Calculated properties

When Ga2ZnGeO6 (space group R3) is calculated with optB86b-vdW, the hole mass (harmonic mean over directions) is 2.096 m_e. We ran PET-OMat-S (machine-learned potential) on orthorhombic SnSi3 (space group Pmmn, no. 59) (-2.25% biaxial strain in the (010) plane, other dimensions held) (remark: without LO-TO splitting) and found that its highest zone-center phonon is 506 cm-1. We ran DFT-PBEsol on orthorhombic TiPd2 (space group Immm, no. 71) and found that its electron-phonon coupling constant λ is 0.254 and its electrons' mean free path at 300 K is 9.715 nm. When monoclinic MgHg3SSe2Te (space group Cm, no. 8) (-2.4% biaxial strain in the (100) plane) is calculated with PBEsol0, the calculated smallest direct gap is 1.347 eV. We ran DFT-HSE06 on Cu2CdSiSeSTe2 (space group P1) and found that its volume is 24 Å³/atom. When tetragonal Ti3HfCN3 (space group I4mm, no. 107) is calculated with vdW-DF (remark: doubtful: it includes the strain energy of another functional's geometry), the formation energy is -1.7 eV/atom. We ran DFT-PBEsol on tetragonal TiIr5P (space group P4/mmm, no. 123) (remark: without LO-TO splitting) and found that its highest zone-center phonon is 361 cm-1. When orthorhombic Mo2RhIr (space group Pmmm, no. 47) is calculated with DFT (LDA), the volume is 14 Å³/atom. We ran MGGAC on calcite (calcium carbonate) (+0.75% biaxial strain in the (10-10) plane) and found that its calculated smallest direct gap is 6.321 eV. We ran DFT-PBEsol on monoclinic Co2SbAsTe2 (space group P2_1, no. 4) (remark: without LO-TO splitting) and found that its highest zone-center phonon is 278 cm-1. We ran DFT-r2SCAN on rhombohedral Na2CaGeCl6 (space group R3, no. 146) (-2.25% biaxial strain in the (0001) plane, other dimensions held) and found that its energy relative to the unstrained cell is 5.485 meV/atom and its mean in-plane stress, positive in tension is -1.597 GPa. We ran DFT-PBEsol on monoclinic Ca2HfVSb4 (space group P2/m, no. 10) and found that its longitudinal speed of sound in a polycrystal is 3.848 km/s, its transverse speed of sound in a polycrystal is 2.043 km/s and its elastic Debye temperature is 230.0 K. We ran PET-OMat-S+D3(BJ) (machine-learned potential) on trigonal AgLi2LaP2 (space group P-3m1, no. 164) and found that its volume is 17 Å³/atom. We ran WC on Ca3CdO4 (space group Pmmm) (remark: doubtful: it includes the strain energy of another functional's geometry) and found that its formation energy is -2.6 eV/atom. We ran PET-OMAD-S (machine-learned potential) on Al5PAs4 (space group I-4) and found that its bulk modulus is 70 GPa. When SrCuRuGe2 (space group I-4m2) is calculated with DFT-r2SCAN, the resistivity from phonons at 300 K (in the basal plane) is 33.17 μΩ cm, the resistivity from phonons at 300 K (along c) is 62.50 μΩ cm, the electron-phonon coupling constant λ is 0.505 and the electrons' mean free path at 300 K is 3.915 nm.